DFT results

Cu2 Sn1 Zr1 (21-30) in P6_3/mmc; r2SCAN meta-GGA; surface formation energy 1.54 J/m^2
Ga3 Si1 Tm4 in Pmm2; r2SCAN meta-GGA; average formation energy E_f for a vacancy set 2.21 eV
Pr1 Rh2 Si2 in I4/mmm; r2SCAN meta-GGA; mean atomic volume 17.2 Å³ per atom
Al1 Ga1 Mg1 Se4 in I-4; HSE06 hybrid DFT; total magnetic moment per atom 0.00 μ_B/atom
B2 O4 Sr1 in Pbcn; HSE06 hybrid DFT; computed VBM–CBM gap 6.84 eV
AgAsSe in Pnma, (100) surface; r2SCAN meta-GGA; E_vac − EF 4.69 eV
Cu12 Nb4 Se1 Te15 in R3m; HSEsol; computed VBM–CBM gap 1.51 eV
Mg2ZnO3 in P-3m1; r2SCAN meta-GGA; high-frequency dielectric constant 3.46; lowest optical phonon frequency at Γ 142 cm^-1; highest optical phonon frequency for q → 0 including the nonanalytic term 689 cm^-1
BaNiSi2 in Pmmn; r2SCAN meta-GGA; shear modulus G 30 GPa; elastic modulus 79 GPa
Bi1 Mg8 Sb15 Sn8 in C2; HSEsol; mean atomic volume 33.9 Å³ per atom
hexagonal HfB2; RPA on RPBE's orbitals, for r2SCAN's lowest face; surface energy γ (RPA) 3.30 J/m^2
Fe47 Ge16 Na1 in I4/mmm; r2SCAN meta-GGA; largest local moment 2.77 μB; saturation magnetisation μ_0M_s 1.80 T; magnitude of the spin polarisation P at the Fermi energy 3 %; energy gain of the FM state over the most stable alternative spin configuration 17 meV per magnetic atom
ScMg5 in P-62m; r2SCAN meta-GGA; total magnetic moment per atom 0.00 μ_B/atom
C3 Si1 V4 (10-10) in P6_3/mmc; r2SCAN meta-GGA; E_vac − EF 4.19 eV
CdAl10O16 in R3m; r2SCAN meta-GGA; computed VBM–CBM gap 4.59 eV
La2 O5 Zr1 in Pnma; r2SCAN+rVV10; shear modulus G 53 GPa; elastic modulus 140 GPa